First-principles data

compound; case; method; refractive index at 193 nm, if that lies below the direct gap; birefringence at 193 nm, if that lies below the direct gap
elpasolite Cs₂KAlF₆; gap: HSE06, wavelength: 193, thickness: 500; r²SCAN with independent particles and HSE06's gap, at 193 nm; 1.56; 0.000